Crystal  Symmetry  Method  Remark  ΔE_mix vs. Ibam Bi₂OS₂ and Ibam Y₂OS₂ [meV atom⁻¹]
Y₃BiO₂S₄  Cm, No. 8  LDA  doubtful: it includes the strain energy of another functional's geometry  5.478
YBiOS2  Ima2  SevenNet-0 (machine-learned potential)  doubtful: the cell and its end members may not have kept one structure  13.76